{"formula": "loss of one N(CH3)2 ligand from Al(N(CH3)2)2(acac)* to form Al(N(CH3)2)(acac)* and N(CH3)2* on the Al/Rh termination of RhAl(110)", "case": "acac: acetylacetonate", "xc": "rev-vdW-DF2", "transition-state Al–N bond length for the bond being broken [Å]": 2.65, "absolute value of the transition-state imaginary frequency, frozen slab [cm⁻¹]": 77, "net Bader charge of the adsorbate at the transition state [e]": -0.27, "zero-point energy correction to the forward activation energy [eV]": 0.01}
{"formula": "the reaction Al(N(CH3)2)F* → AlF* + N(CH3)2* on Al-terminated RuAl(100)", "xc": "rev-vdW-DF2", "transition-state Al–N bond length for the bond being broken [Å]": 3.19, "absolute value of the transition-state imaginary frequency, frozen slab [cm⁻¹]": 135, "net Bader charge of the adsorbate at the transition state [e]": -1.18, "zero-point energy correction to the forward activation energy [eV]": -0.07}
{"formula": "the reaction Al(Me-amd)(CH3)2* → Al(CH3)2* + Me-amd* on Cu(111)", "case": "Me-amd: N,N'-dimethylacetamidinate", "xc": "rev-vdW-DF2", "transition-state Al–N bond length for the bond being broken [Å]": 3.46, "absolute value of the transition-state imaginary frequency, frozen slab [cm⁻¹]": 36, "net Bader charge of the adsorbate at the transition state [e]": 0.02, "zero-point energy correction to the forward activation energy [eV]": -0.05}
{"formula": "surface reaction Al(Me-amd)I(ads) → AlI(ads) + Me-amd(ads) on Al3Sc(111) with mixed Al/Sc termination", "case": "Me-amd: N,N'-dimethylacetamidinate", "xc": "rev-vdW-DF2", "remark": "DFT didn't follow the whole path", "transition-state Al–N bond length for the bond being broken [Å]": 1.98, "absolute value of the transition-state imaginary frequency, frozen slab [cm⁻¹]": 132, "net Bader charge of the adsorbate at the transition state [e]": -0.76, "zero-point energy correction to the forward activation energy [eV]": 0.01}